Computed values

Within PBE+D3(BJ), BVCGe (R3m) is found to have a formation energy of 0.1 eV per atom.